Computed values

Q: What does r2SCANh give for CaMg2N2 (space group P-3m1)?
A: The net magnetic moment is 0.00 μB per atom.